Computed values

LDA run on IrRh [P4/mmm] finished: mean density of states in a window of roughly ±0.2 eV centred on EF = 1.177 states/eV per atom, average Fermi velocity = 5.873 10⁵ m/s
PET-MAD-S 1.6 (machine-learned potential) run on delafossite silver indium oxide, +0.5% biaxial strain in the (0001) plane finished: strain energy = 0.452 meV/atom, average of the two in-plane principal stresses (tension taken as positive) = 0.967 GPa